First-principles data

crystal, space group, case, method, remark, result
ScAlN2, P4/mmm, "(110) surface, 15.0 Å film", r²SCAN, -, ionization potential 3.7 eV
LaMn2Si2, I4/mmm, "(101) surface, 3.8 Å film", GGA-PBE, -, magnetic moment 1.2 μB/atom
ordered Mg0.5Zn0.5Te, "Pmn21, orthorhombic", -, GGA-PBE, -, theoretical E_gap 1.6 eV
NiPt2Fe3, "C2/m, monoclinic", -, EAM (force field), -, G_Hill 39.73 GPa; E_Hill 111.1 GPa; max. Γ phonon freq. (computed cell) 263.5 cm-1; ΔE_mix vs. R-3m NiFe and R-3m PtFe -35.50 meV/atom; ν_VRH 0.398; vL (polycrystal) 4.046 km s⁻¹
Ag2In3, "P-3m1, trigonal", "(10-10) facet, film 12.4 angstroms in thickness", GGA-PBE, -, DOS within ~0.2 eV of EF 0.482 states/eV per atom
ordered Ga0.2Al0.8As, "Cm, monoclinic", -, HSE, -, theoretical maximum bandgap in the neighbourhood of the Fermi energy 2.366 eV; theoretical E_LUMO − E_HOMO 2.366 eV
Ag2O3, Fdd2, "(010) surface, 6.4 Å film", GGA-PBE, -, ionization potential 6.9 eV
InGaSeTe, -, two-dimensional crystal, PBE0@PBE, doubtful, ionization potential 5.8 eV